Simulation summary

Formula & Space group & Functional & n-type doping limit below the CBM [eV] & p-type pinning level E$_{pin}$ − E$_{VBM}$ [eV] & Lesser of the p-type doping limit above E$_{V}$ and the n-type doping limit below E$_{C}$ [eV] \\
\hline
HoH2Cl & R-3m & the study of doping limits (r2SCAN+rVV10, against HSE06's band edges) & 0.33 & 0.32 & 0.32 \\
stannite Cu2ZnSiTe4 & I-42m & the study of doping limits (r2SCAN+rVV10, against HSE06's band edges) & 0.70 & -0.13 & -0.13 \\